CuPTe3 in P42/mnm (-2.25% biaxial strain in the (001) plane, other dimensions held) was studied in GGA-PBEsol, where its density of states within about 0.4 eV of the Fermi level equals 0.442 states/eV per atom.